DFT results

| compound | space group | functional | remark | K<sub>0</sub> [GPa] | experimental value |
|---|---|---|---|---|---|
| Ni<sub>3</sub>CuPd<sub>4</sub>Mn | Fmm2 | MACE-MPA-0 (machine-learned potential) | - | 161 | - |
| Cu2GeSTe2 | Imm2 | PET-MAD-S 1.6 (machine-learned potential) | - | 59 | - |
| RuTiSrBaO<sub>6</sub> | F-43m | PBEsol | - | 188 | - |
| Mg6Pt8ZnCd | Cmmm | MACE-MPA-0 (machine-learned potential) | - | 132 | - |
| Ga<sub>3</sub>AuRh | C2/m | PET-MAD-S 1.6 (machine-learned potential) | doubtful | 107 | - |
| Ti<sub>5</sub>Sb | Cmmm | PBEsol | - | 123 | - |
| In<sub>2</sub>ZnMg<sub>6</sub> | P-62m | PBEsol | - | 45 | - |
| GaCo<sub>2</sub>Hf | P6<sub>3</sub>/mmc | HSE06 | - | 180 | - |
| FeMnPtPd2Ni3 | Pm | MACE-MPA-0 (machine-learned potential) | - | 169 | - |
| Co<sub>7</sub>Fe<sub>3</sub> | P-6m2 | PET-OMat-S (machine-learned potential) | - | 95 | - |
| SnMgSb<sub>2</sub> | I-42d | MACE-MPA-0 (machine-learned potential) | - | 44 | - |
| wurtzite aluminum arsenide | - | GFN1-xTB (tight binding) | - | 67 | AlAs (zincblende, F-43m): bulk modulus = 77 GPa |